When the (010) surface of FePt3Ni4 (Immm) (7.5 Å film) is calculated with HSE06 hybrid DFT (remark: doubtful: it includes the strain energy of another functional's geometry), the surface energy is 1.88 J/m2.
When a (10-10) slab of AlInPd4La2 (P-3m1) (7.8 Å film) is calculated with DFT (PBEsol), the surface energy is 1.46 J/m2.
We ran r2SCAN meta-GGA on a (11-20) slab of Ru3Cr (P-6m2) (4.0 Å film) and found that its surface energy is 3.04 J/m2.
We ran DFT (PBEsol) on a (100) slab of Al2GaCu5 (I4/mmm) (6.3 Å film) and found that its surface energy is 1.26 J/m2.
We ran r2SCAN meta-GGA on a (100) slab of In2ScY2 (P4/mbm) (11.7 Å film) and found that its surface energy is 1.41 J/m2.
When a (110) slab of Mo4W5Ta (P4/mmm) (8.9 Å film) is calculated with BEEF-vdW (remark: doubtful: it includes the strain energy of another functional's geometry), the surface energy is 3.18 J/m2.
When a (001) slab of rocksalt CrN (6.1 Å film) is calculated with PBEsol+SOC (remark: not the ground state), the surface energy is 0.95 J/m2.
We ran DFT (PBEsol) on a (11-20) slab of ZnKSb (P6_3/mmc) (6.7 Å film) and found that its surface energy is 0.49 J/m2.